Calculated properties

| Compound | Symmetry | Method | Volume [Å³/atom] |
|---|---|---|---|
| Pd₆Zn₅In | Cmmm | r2SCAN meta-GGA | 14.5 |
| TiCu₂Si₂ | I4/mmm | r2SCAN meta-GGA | 13.4 |
| PbAcAgS₃ | P2₁/m | r2SCAN+rVV10 | 26.0 |
| Co₂GaGe₂ | C2/c | r2SCAN meta-GGA | 14.2 |
| Eu₂As₆O₁₁ | P1 | r2SCAN meta-GGA | 15.5 |
| AgZn(SO₄)₂ | C2/m | r2SCAN meta-GGA | 12.2 |
| Sr₂ZnMoN₄ | Pmmn | r2SCAN meta-GGA | 15.7 |
| Y₄Ir₃Pd | P4/mmm | r2SCAN meta-GGA | 20.3 |